r2SCAN+rVV10//rev-vdW-DF2 gives *Mo(NH)Br2 → *MoBr2 + *NH on β-Mo2N(001) (Mo/N-terminated) (remark: this method puts whole depositions too far uphill) a reaction energy (each species adsorbed separately) of -0.01 eV.
rev-vdW-DF2 gives the reaction Al(CH3)* + H* → Al* + CH4* on Mo(110) (remark: this method puts whole depositions too far uphill) a reaction energy (each species adsorbed separately) of 0.69 eV.
HSE06-D3(BJ)//r2SCAN+rVV10 gives the etch step (*O)3Si(CH3) + HF(g) + H2O(g) → (*O)3SiF + CH4(g) + H2O(g) (HF replacing CH3, with H2O as the proton's relay) on amorphous SiO2 with 4.1 Si-CH3 per nm² (at a site where one Si atom starts bonded to O at 1.62, O at 1.64, O at 1.67, C at 1.85 Å, 1.45 nm² cell) (remark: not checked against measurements; may include the release of crowding strain; one patch of a glass that a learned potential made; one site of one small amorphous model) a reaction energy (from the separated reactants to the separated products) of -1.56 eV, a reaction energy (from the separated reactants to the adsorbed products, before desorption) of -1.95 eV and a desorption energy of both gaseous products of 0.39 eV.
optB88-vdW//rev-vdW-DF2 predicts that the surface reaction HCOO_ads → HCO_ads + O_ads on single-crystal Ru(10-11) (remark: not checked against measurements) has a reaction energy (each species adsorbed separately) of -0.57 eV.
RPBE//rev-vdW-DF2 predicts that formation of cyclo[CCCH2CH2CCCH2CH2]* and H* from cyclo[CCCH2CH2CCHCH2CH2]* on the Ir(211) facet (remark: not checked against measurements) has a reaction energy (each species adsorbed separately) of 0.68 eV.
rev-vdW-DF2//r2SCAN+rVV10 gives the reaction [C6H4N3]* + MoCl5 → Cl* + [C6H4N3]MoCl4 at a full inhibitor layer of benzotriazole (bound by benzotriazole + OH* → C6H4N3* + H2O; 3.6 per nm²), less one molecule per cell, on OH-terminated amorphous Al2O3 (7.2 OH nm⁻²) (simulation cell cross-section 1.11 nm²) (remark: not checked against measurements; one patch of a glass that a learned potential made; the slab has a lower form) a reaction energy (from the separated reactants to the separated products) of 0.48 eV.
rev-vdW-DF2 predicts that the reaction Ti(N(CH3)2)2* → Ti(CH3NCH2)(N(CH3)2)* + H* on N/Ti-terminated TiN(100) (remark: this method puts whole depositions too far uphill) has a reaction energy (each species adsorbed separately) of 0.64 eV.
RPBE//rev-vdW-DF2 gives the reaction BCl2* → BCl* + Cl* on W(110) (remark: not checked against measurements) a reaction energy (each species adsorbed separately) of -1.31 eV.
rev-vdW-DF2 gives the surface reaction SiH2N(CH3)2_ads → SiHN(CH3)2_ads + H_ads on NiSi(010) terminated by both Ni and Si atoms (axis convention b < a < c) (remark: not checked against measurements) a reaction energy (each species adsorbed separately) of -0.42 eV.
optB88-vdW//rev-vdW-DF2 predicts that Rh(CH2CHCH)(CO)2(ads) → Rh(CO)2(ads) + CH2CHCH(ads) on O-covered Rh(111), initial O coverage 9.9 atoms nm⁻² (cell cross-section 1.01 nm^2) (remark: this method puts whole depositions too far uphill; the layer rearranges into a higher form than its reference, and a lower one may exist; the search may have missed a lower arrangement of the layer) has a reaction energy (each species adsorbed separately) of -0.13 eV.
r2SCAN+rVV10//rev-vdW-DF2 gives SiClI3* → SiClI2* + I* on the Si-terminated (10-11) surface of hexagonal MoSi2 (remark: not checked against measurements; the surface itself rearranges) a reaction energy (each species adsorbed separately) of -1.63 eV.
rev-vdW-DF2 gives the reaction Al(N(CH3)2)I* → AlI* + N(CH3)2* on Al-terminated γ-TiAl(110) (remark: this method puts whole depositions too far uphill) a reaction energy (each species adsorbed separately) of 0.43 eV.